atomic H adsorbed on Ru/Si-terminated CsCl-type RuSi(110) precovered with 10.3 Si per nm², 0.97 nm² surface supercell by r2SCAN+rVV10//rev-vdW-DF2 (remark: the same calculation in rev-vdW-DF2 missed its lab check on clean surfaces) => formation energy with H2(g) as the reference state -0.45 eV, adsorption energy relative to that on the clean surface (positive = destabilized) -0.17 eV
SiH2 adsorbate on Ir(100) by RPBE//rev-vdW-DF2 (remark: the same calculation in rev-vdW-DF2 missed its lab check) => reaction energy of formation from gaseous SiH4 and gaseous H2 -1.44 eV
BH2 adsorbed on Rh(111) precovered with 1.3 hfac per nm², 1.57 nm² cell, hfac: hexafluoroacetylacetonate by optB88-vdW//rev-vdW-DF2 (remark: the same calculation in rev-vdW-DF2 missed its lab check on clean surfaces) => reaction energy of formation from gaseous BH3 and gaseous H2 -2.12 eV
interstitial Cl in amorphous In-Ga-Zn oxide (In:Ga:Zn = 2:1:2), at a site where it rests at charge -1 as a chloride ion, with Cl bonded to Zn at 2.36 Å, In at 2.58 Å, In at 2.83 Å, Fermi level at the conduction band minimum, against ½Cl2 by HSE06 (remark: a learned potential made the glass; not checked against measurements; one site in one model; includes a lasting rearrangement of the glass) => energy required to form the defect in charge state -1 -1.40 eV
adsorbed Al(CH3)2Cl2 on Al-terminated Ni2Al3(10-11) by r2SCAN+rVV10//rev-vdW-DF2 (remark: the same calculation in rev-vdW-DF2 missed its lab check) => formation energy w.r.t. Al(s) + CH4(g) + HCl(g) + H2(g) -3.47 eV
Cl interstitial in low-density amorphous InGaZnO4 (5.24 g/cm³), where at charge -1 it settles as chloride, Cl forming a 2.39 Å bond to Zn and a 2.79 Å bond to In, Fermi level at the bottom of the conduction band, ½Cl2 as the reference state by HSE06 (remark: a learned potential made the glass; not checked against measurements; one site in one model) => energy required to form the defect in charge state -1 -1.54 eV
oxygen vacancy near the interface of germanium (111) with GeO2, 3.6 Å into the a-GeO2 layer from interface 1, bonded to 2 Ge, EF at EV(Ge), reference: O2 molecules by r²SCAN (remark: one site in one model; not checked against measurements) => formation energy of the 0 charge state 3.19 eV, formation energy of the -1 charge state 4.37 eV, formation energy of the -2 charge state 5.23 eV
HCO adsorbed on a Si-terminated ZrSi2(021) slab (axes c < a < b) by RPBE//rev-vdW-DF2 (remark: the same calculation in rev-vdW-DF2 missed its lab check) => formation energy (gas-phase references: CH4, H2O, H2) 1.78 eV
Al(CH3)2 adsorbed on (110)-oriented, Al/Co-terminated CoAl after prior adsorption of 6.6 CH3 per nm², 0.91 nm² surface supercell by rev-vdW-DF2 (remark: this method missed its lab check on clean surfaces; the layer rearranges into a higher form than its reference, and a lower one may exist; an adsorbed state may be short-lived) => energy of formation from Al(s), CH4(g) and H2(g) 0.58 eV, adsorption energy relative to that on the clean surface (positive = destabilized) 0.65 eV
CoCl on Co/Si-terminated CoSi(100) in the presence of preadsorbed hydrogen (15.4 × 10¹⁴ atoms/cm²), 1.17 nm² surface supercell by r2SCAN+rVV10//rev-vdW-DF2 (remark: the same calculation in rev-vdW-DF2 missed its lab check on clean surfaces; the energy of spin polarization is rev-vdW-DF2's; the program warned about an electronic state; the slab's lower magnetic state isn't used) => energy of formation from Co(s), HCl(g) and H2(g) -0.29 eV, adsorption energy relative to that on the clean surface (positive = destabilized) 0.38 eV
an O vacancy near the interface of amorphous Al2O3 on bixbyite In2O3(001), 0.0 Å into the amorphous Al2O3 from interface 2, at a site bonded to 2 Al + 2 In, Fermi level at the VBM of bixbyite In2O3, against O2 molecules by HISS (remark: one site in one model; a nearby site is lower; a lower state of another sort isn't counted; not checked against measurements) => formation energy of the +1 charge state 2.04 eV
OOH adsorbed on Ru(0001) already carrying 11.8 O adatoms per square nanometre, 1.02 nm² surface supercell by RPBE//rev-vdW-DF2 (remark: the same calculation in rev-vdW-DF2 missed its lab check on clean surfaces; an adsorbed state may be short-lived) => reaction energy of formation from gaseous H2O and gaseous H2 4.15 eV
Hf(CpH)(NH2)Cp adsorbed on Hf/N-terminated HfN(100) by optB88-vdW//rev-vdW-DF2 (remark: the same calculation in rev-vdW-DF2 missed its lab check) => formation energy w.r.t. Hf(s) + CH4(g) + NH3(g) + H2(g) 6.98 eV
near-interface V_O, amorphous HfO2 on 1L WSe2, 3-coordinate site (bonded to Hf) in a-HfO2, 6.3 Å away from interface 1, electron chemical potential at the single-layer WSe2 VBM, O2 molecules as reservoir by HSE06+D3(BJ) (remark: one site in one model; not checked against measurements) => formation energy of the +1 charge state 4.53 eV, formation energy of the 0 charge state 6.62 eV
interstitial H near the interface of amorphous Al2O3 on SnO(001), 0.4 Å into the amorphous Al2O3 from interface 1, bonded to 1 O at charge +1, bonded to 1 Sn at charge -1, Fermi level at the VBM of SnO, against H2 molecules by HISS (remark: one site in one model; its depth differs with its charge; not checked against measurements) => formation energy of the -1 charge state 1.19 eV
Ge on Si's site near the interface of SiO2 on Si(001) (model 3), 1.6 Å into the amorphous SiO2 from interface 2, at a site bonded to 4 O, Fermi level at the VBM of Si, against Ge and Si by HISS (remark: one site in one model; not checked against measurements) => formation energy of the 0 charge state 3.90 eV
In_i near the a-HfO2/a-InGaZn4O7 interface, 2.7 Å into the amorphous HfO2 from interface 1, bonded to 5 O at charge +3, bonded to 2 Hf + 3 O at charge +1, Fermi level at the VBM of amorphous InGaZn4O7, against tetragonal In by HISS (remark: one site in one model; a hybrid's energy for a metal is a doubtful reference; not checked against measurements) => formation energy of the +1 charge state -1.77 eV
CH3CH on η2-CuAl(001) with mixed Al/Cu termination (cell axes ordered b < c < a) by rev-vdW-DF2 (remark: this method missed its lab check) => reaction energy of formation from gaseous CH4 and gaseous H2 1.37 eV
Mo substituting for Al near the a-Al2O3/a-InGaZnO4 interface, 0.6 Å into the amorphous Al2O3 from interface 2, at a site bonded to 4 O, Fermi level at the VBM of amorphous InGaZnO4, against bcc Mo and fcc Al by HISS (remark: one site in one model; includes a wider rearrangement of the stack; not converged with the cell's size; an unsure charge correction; a hybrid's energy for a metal is a doubtful reference; not checked against measurements) => formation energy of the +3 charge state -4.75 eV
near-interface V_Al in a pseudomorphic Al0.25Ga0.75N/GaN(0001) heterostructure, 6.1 Å into the Al0.25Ga0.75N from interface 2, the N face, (000-1), of GaN against Al0.25Ga0.75N, at a site bonded to 4 N, Fermi level at the VBM of GaN, against fcc Al by r²SCAN (remark: one site in one model; not checked against measurements) => formation energy of the 0 charge state 9.37 eV, formation energy of the -1 charge state 10.27 eV, formation energy of the -2 charge state 11.57 eV
SiH2SiH2/Si-terminated Mo3Si(110) with an O precoverage of 5.9 nm⁻², 1.35 nm² surface supercell by rev-vdW-DF2 (remark: this method missed its lab check on clean surfaces; an adsorbate has partly split) => reaction energy of formation from gaseous SiH4 and gaseous H2 -1.47 eV, adsorption energy relative to that on the clean surface (positive = destabilized) 0.38 eV
CH3CH2CH2C adsorbed on Al/Cu-terminated θ-CuAl2(101) by optB88-vdW//rev-vdW-DF2 (remark: the same calculation in rev-vdW-DF2 missed its lab check) => reaction energy of formation from gaseous CH4 and gaseous H2 3.44 eV
interstitial H near the interface of Si3N4 on Si(111), 0.9 Å into the amorphous Si3N4 from interface 1, bonded to 1 N at charge +1, bonded to 1 N at charge -1, Fermi level at the VBM of Si, against H2 molecules by HISS (remark: one site in one model; the H stays a proton, with its electrons on the stack's own atoms; not checked against measurements) => formation energy of the 0 charge state 0.68 eV, formation energy of the -1 charge state 1.93 eV
SiH2CH3* on Si/Ti-terminated Ti5Si3(0001) by RPBE//rev-vdW-DF2 (remark: the same calculation in rev-vdW-DF2 missed its lab check; the program warned about an electronic state) => formation energy (gas-phase references: CH4, SiH4, H2) -1.03 eV